Computed values

Si, Au at a substitutional site (Au_Si), most stable configuration of each charge state by HSE06 hybrid DFT (remark: the spin is unsure) → relaxation volume ΔV_rel of the 0 charge state 2.5 Å3, min. slope of formation energy vs. (001) biaxial tensile strain across orientational variants of the defect, charge 0 -140 meV/%, biaxial strain coefficient of the defect formation energy ((001) plane, tensile positive), highest value over all orientations, charge state 0 41 meV/%, minimum ∂E_form/∂ε over orientations, uniaxial tension along [110] with lateral relaxation, charge state 0 -110 meV/%, highest slope of formation energy vs. tensile strain among defect orientations, uniaxial stress along [110], charge 0 19 meV/%
4H-SiC, substitutional B on the C site next to a F interstitial defect (B_C–F_i), most stable configuration of each charge state by r2SCAN meta-GGA (remark: not checked against measurements) → relaxation volume ΔV_rel of the 0 charge state 14.5 Å3, slope of the defect formation energy versus biaxial strain in the (001) plane (tensile positive) for charge state 0 -201 meV/%, minimum ∂E_form/∂ε over orientations, uniaxial tension along [100] with lateral relaxation, charge state 0 -88 meV/%, highest slope of formation energy vs. tensile strain among defect orientations, uniaxial stress along [100], charge 0 -77 meV/%
sapphire (Al2O3), substitutional C on the Al site next to the O vacancy (C_Al–V_O), most stable configuration of each charge state by DD-r2SCAN (remark: not checked against measurements) → defect relaxation volume in charge state +1 at E_F = E_VBM 1.1 Å3, relaxation volume at charge +1, Fermi level at the bottom of the conduction band 9.2 Å3, sensitivity of the defect formation energy to biaxial tensile strain in the (001) plane, charge state +1, electron chemical potential at the VBM 173 meV/%, dE_f/dε for uniaxial stress ∥ [100] (ε > 0 in tension, q = +1, E_F = E_VBM, min. over orientations) 43 meV/%, max. dE_f/dε over orientations (uniaxial stress ∥ [100], tensile ε > 0, q = +1, E_F = E_VBM) 74 meV/%
Al3Ir (P63/mmc), O substituting for Al in an off-center position, Wyckoff position 2b (Al) by r2SCAN meta-GGA (remark: the lattice has imaginary phonons in one or more functionals) → Ω_rel (supercell size: 192 sites) 2.3 Å3, nearest defect atom–Al distance 1.78 Å, distance of the O defect atom from the centre of its site 1.36 Å, Bader charge of the O defect atom -1.57 e
zinc-blende GaP (F-43m), O on P's site next to Si on Ga's site, in its lowest form at each charge by r2SCAN meta-GGA (remark: the pair may not be bound; not checked against measurements) → defect relaxation volume in charge state +2 at E_F = E_VBM -2.6 Å3, relaxation volume at charge +2, Fermi level at the bottom of the conduction band -8.7 Å3, min. slope of formation energy vs. (001) biaxial tensile strain across orientational variants of the defect, q = +2, E_F = VBM -12 meV/%, (dE_f/dε_∥)_max over orientations, (001) biaxial strain, tension positive, q = +2, E_F = E_VBM 73 meV/%, dE_f/dε for uniaxial stress ∥ [110] (ε > 0 in tension, q = +2, E_F = E_VBM, min. over orientations) -17 meV/%, max. dE_f/dε over orientations (uniaxial stress ∥ [110], tensile ε > 0, q = +2, E_F = E_VBM) 81 meV/%
TaSi2 (P6222), Ni on Ta's site by r2SCAN meta-GGA → Ω_rel (supercell size: 243 sites) -3.9 Å3, nearest defect atom–Si distance 2.41 Å, distance of the Ni defect atom from the centre of its site 0.45 Å, Bader charge of the Ni defect atom -0.16 e
polar orthorhombic HfO2 (Pca21), substitutional F on the O site next to substitutional Ti on the Hf site (F_O–Ti_Hf), most stable configuration of each charge state by DD-r2SCAN (remark: not checked against measurements) → defect relaxation volume in charge state +1 at E_F = E_VBM -4.0 Å3, relaxation volume at charge +1, Fermi level at the bottom of the conduction band -2.2 Å3, sensitivity of the defect formation energy to biaxial tensile strain in the (001) plane, charge state +1, electron chemical potential at the VBM 79 meV/%, first derivative of the defect formation energy with respect to tensile strain, [100] uniaxial stress, q = +1, Fermi level pinned at the top of the valence band -11 meV/%
cuprite Cu2O, Sn interstitial defect (Sn_i), lowest-energy structure on the migration pathway by DFT (PBEsol) (remark: a rival form or path lies close; not checked against measurements) → defect relaxation volume in charge state +2 at E_F = E_VBM 18.9 Å3, relaxation volume at charge +2, Fermi level at the bottom of the conduction band 24.7 Å3
GaAs, As vacancy (V_As), most stable configuration of each charge state by DD-r2SCAN → defect relaxation volume in charge state +3 at E_F = E_VBM 24.9 Å3, relaxation volume at charge +3, Fermi level at the bottom of the conduction band 79.6 Å3, sensitivity of the defect formation energy to biaxial tensile strain in the (001) plane, charge state +3, electron chemical potential at the VBM -133 meV/%, first derivative of the defect formation energy with respect to tensile strain, [110] uniaxial stress, q = +3, Fermi level pinned at the top of the valence band -65 meV/%
zinc-blende Si0.5Ge0.5, Ge vacancy next to a F interstitial defect (V_Ge–F_i), chemically ordered alloy, most stable configuration at every charge state by HSE06 hybrid DFT (remark: not checked against measurements) → defect relaxation volume in charge state -2 at E_F = E_VBM -2.9 Å3, relaxation volume at charge -2, Fermi level at the bottom of the conduction band 2.7 Å3, min. slope of formation energy vs. (001) biaxial tensile strain across orientational variants of the defect, q = -2, E_F = VBM 11 meV/%, (dE_f/dε_∥)_max over orientations, (001) biaxial strain, tension positive, q = -2, E_F = E_VBM 24 meV/%, dE_f/dε for uniaxial stress ∥ [110] (ε > 0 in tension, q = -2, E_F = E_VBM, min. over orientations) -34 meV/%, max. dE_f/dε over orientations (uniaxial stress ∥ [110], tensile ε > 0, q = -2, E_F = E_VBM) 57 meV/%
Ir (Fm-3m), one hydrogen atom captured by a single vacancy, nearest neighbors of H: 3 Ir by r2SCAN meta-GGA (remark: rough, from a coarse k-mesh) → relaxation volume -3.0 Å3
Ru2Al3 (I4/mmm), Cl at a vacancy trap on the Al sublattice, lowest-energy Al site, Cl coordinated by 4 Ru and 5 Al by r2SCAN meta-GGA (remark: rough, from a coarse k-mesh) → relaxation volume 2.6 Å3
rock-salt TaC (Fm-3m), substitutional Cr on the Ta site (Cr_Ta) by DFT (PBEsol) (remark: not checked against measurements) → relaxation volume -3.5 Å3, on-site magnetic moment of the solute 1.7 μB, defect-induced change in total magnetic moment 1.6 μB, strain derivative of the formation energy under tensile biaxial strain in the (001) plane 126 meV/%, strain derivative of the defect formation energy under uniaxial tension along [100] 54 meV/%
bixbyite In2O3, substitutional Hg on the In site (Hg_In), most stable configuration of each charge state by r2SCAN meta-GGA (remark: not checked against measurements) → defect relaxation volume in charge state -1 at E_F = E_VBM 6.8 Å3, relaxation volume at charge -1, Fermi level at the bottom of the conduction band 1.4 Å3, min. slope of formation energy vs. (001) biaxial tensile strain across orientational variants of the defect, q = -1, E_F = VBM -78 meV/%, (dE_f/dε_∥)_max over orientations, (001) biaxial strain, tension positive, q = -1, E_F = E_VBM -61 meV/%, dE_f/dε for uniaxial stress ∥ [110] (ε > 0 in tension, q = -1, E_F = E_VBM, min. over orientations) -31 meV/%, max. dE_f/dε over orientations (uniaxial stress ∥ [110], tensile ε > 0, q = -1, E_F = E_VBM) -11 meV/%
Nb (Im-3m), Co on Nb's site next to a vacancy of Nb, in the lowest form on its migration path by RPBE (remark: the same calculation in PBEsol missed its lab check) → relaxation volume -16.3 Å3
B2 RuAl (Pm-3m), Cu on Al's site by RPBE (remark: not checked against measurements) → relaxation volume -1.0 Å3, strain derivative of the formation energy under tensile biaxial strain in the (001) plane 13 meV/%, strain derivative of the defect formation energy under uniaxial tension along [100] 5 meV/%